{"formula": "AgInSeTe(11-20) slab", "sg": "R3m", "case": "film thickness 6.7 Å", "xc": "GGA-PBEsol", "surface energy [J/m²]": 0.25}
{"formula": "Ti4Mo", "sg": "P21/m", "xc": "GGA-PBEsol", "lowest optical phonon at the zone centre (negative if imaginary) [cm⁻¹]": 79.72}